Compound; Symmetry; System; Functional; Remark; Result
ordered In0.5Ga0.5Sb; P3m1, No. 156; -; PBEsol; doubtful; "elastic modulus C44 19.67 GPa; Hill-averaged Poisson ratio 0.275; Vickers hardness predicted by an empirical model 3.684 GPa; isotropic aggregate V_P 3.735 km/s; polycrystalline transverse sound velocity 2.082 km/s; θ_D from the mean sound velocity 218.4 K"
LaSO; Cmce, No. 64; -0.75% uniaxial strain along [100]; r2SCAN0; -; computed E_g (direct) 4.127 eV
Sn3SeTe2; P-3m1, No. 164; -1.2% biaxial strain in the (0001) plane; PET-OMAD-S (machine-learned potential); without LO-TO splitting; highest phonon wavenumber at q = 0 (without LO–TO splitting) 138 cm⁻¹
Ni3Mn2CrP3; Amm2, No. 38; -3% biaxial strain in the (010) plane; PBEsol; -; "lattice parameter along the a axis 3.335 Å; cell parameter along the b axis 10.27 Å; unit-cell parameter c 5.655 Å; crystal density 7.387 g cm⁻³; mean NN distance 2.220 Å; shortest Mn nearest-neighbour distance 2.338 Å"